Computed values

| compound | symmetry | functional | result | observed |
|---|---|---|---|---|
| C3HI2NS | P21/c | r2SCAN+rVV10 shifted to the HSE06 gap | n(589 nm) nearly ⊥ ab 1.73; n(589 nm) at 3° from the a axis 2.15; refractive index n_b at 589 nm 2.27 | - |
| CsVMo2O8 | #164 | r2SCAN+U shifted to the HSE06 gap | ordinary refractive index at 589 nm 1.96; index of refraction for c-polarized light (589 nm) 1.92 | - |
| β-BaHf(PO4)2 | - | r2SCAN shifted to the HSE06 gap | ordinary refractive index at 589 nm 1.67; index of refraction for c-polarized light (589 nm) 1.70 | - |
| beta-GaO(OH) | - | r2SCAN shifted to the HSE06 gap | n_a(589 nm) 1.85; refractive index n_b at 589 nm 1.87; index of refraction for c-polarized light (589 nm) 1.85 | GaO(OH) (orthorhombic, Pnma): refractive index 1.84 (single value) |
| BaPaTaS6 | #163 | r2SCAN+rVV10 shifted to the HSE06 gap | ordinary refractive index at 589 nm 3.02; index of refraction for c-polarized light (589 nm) 2.73 | - |
| PtGeO4 | #12 | r2SCAN+rVV10 shifted to the HSE06 gap | refractive index n at 589 nm for polarisation normal to (100) 2.01; refractive index n_b at 589 nm 2.42; index of refraction for c-polarized light (589 nm) 2.49 | - |
| Cs4PtS | #123 | r2SCAN shifted to the HSE06 gap with spin–orbit coupling | ordinary refractive index at 589 nm 2.32; index of refraction for c-polarized light (589 nm) 2.30 | - |
| Rb3Sc2NpTe6 | #12 | r2SCAN+rVV10 shifted to the HSE06 gap | refractive index n for 589 nm light polarised normal to (001) 2.67; n(589 nm) at 16° from the a axis 3.21; refractive index at 589 nm in a direction 16° from the b axis 3.50 | - |
| CsPdCr2O8 | P-3 | r2SCAN shifted to the HSE06 gap | ordinary refractive index at 589 nm 2.90; index of refraction for c-polarized light (589 nm) 2.31 | - |
| K2UHfN4 | #10 | r2SCAN shifted to the HSE06 gap | n(589 nm) nearly ⊥ ab 2.23; refractive index n_b at 589 nm 2.77; n(589 nm) at 3° from the a axis 2.93 | - |
| SrWN3 | #1 | r2SCAN shifted to the HSE06 gap | 589 nm refractive index for polarization 33° off the c-axis 2.63; n(589 nm) at 43° from the a axis 3.11; n(589 nm) at 49° from the a axis 3.28 | - |
| C13H12Cl2N4OPb | P-1 | r2SCAN+rVV10 shifted to the HSE06 gap | refractive index at 589 nm in a direction 42° from the b axis 1.69; n(589 nm) at 20° from the a axis 2.00; 589 nm refractive index for polarization 36° off the c-axis 2.23 | - |
| Ba3ScB9O18 | #176 | r2SCAN shifted to the HSE06 gap | ordinary refractive index at 589 nm 1.71; index of refraction for c-polarized light (589 nm) 1.63 | - |
| ZnN6O14 | #43 | r2SCAN+rVV10 shifted to the HSE06 gap | n_a(589 nm) 1.99; refractive index n_b at 589 nm 1.80; index of refraction for c-polarized light (589 nm) 1.82 | - |
| KNa2SbSe4 | I-42m | r2SCAN+rVV10 shifted to the HSE06 gap | ordinary refractive index at 589 nm 2.35; index of refraction for c-polarized light (589 nm) 2.29 | - |
| ZnSc2S4 | #62 | r2SCAN shifted to the HSE06 gap | n_a(589 nm) 2.72; refractive index n_b at 589 nm 2.73; index of refraction for c-polarized light (589 nm) 2.72 | - |
| TlHIF7 | #2 | r2SCAN shifted to the HSE06 gap with spin–orbit coupling | 589 nm refractive index for polarization 52° off the c-axis 1.65; n(589 nm) at 31° from the a axis 1.71; refractive index at 589 nm in a direction 18° from the b axis 1.74 | - |
| RbBi | P21/c | r2SCAN+rVV10 shifted to the HSE06 gap | n(589 nm) at 27° from the a axis 2.88; 589 nm refractive index for polarization 51° off the c-axis 3.47; refractive index n_b at 589 nm 3.79 | - |
| alpha-FeMoO4 | - | r2SCAN+U shifted to the HSE06 gap | refractive index n_b at 589 nm 2.66; index of refraction for c-polarized light (589 nm) 2.69; refractive index n at 589 nm for polarisation normal to (100) 3.07 | - |
| CH5SeSBr3 | #1 | r2SCAN+rVV10 shifted to the HSE06 gap | refractive index nearly perpendicular to (100) at a wavelength of 589 nm 0.45; 589 nm refractive index for polarization 13° off the c-axis 2.24; refractive index at 589 nm in a direction 16° from the b axis 2.56 | - |
| RbSbH2Cl8 | #2 | r2SCAN+rVV10 shifted to the HSE06 gap | refractive index at 589 nm in a direction 26° from the b axis 1.73; n(589 nm) at 31° from the a axis 1.73; 589 nm refractive index for polarization 33° off the c-axis 1.78 | - |
| La3GdCu2O8 | #99 | r2SCAN shifted to the HSE06 gap | ordinary refractive index at 589 nm 2.64; index of refraction for c-polarized light (589 nm) 2.02 | - |
| K3CuMg2Cl9 | #12 | r2SCAN shifted to the HSE06 gap | 589 nm refractive index for polarization 41° off the c-axis 1.74; refractive index n_b at 589 nm 1.74; n(589 nm) at 43° from the a axis 1.81 | - |
| (H3O)Na3(UO2)2(SeO3)4·H2O | #2 | r2SCAN+rVV10 shifted to the HSE06 gap | refractive index at 589 nm in a direction 35° from the b axis 1.80; n(589 nm) at 40° from the a axis 1.85; 589 nm refractive index for polarization 22° off the c-axis 1.86 | - |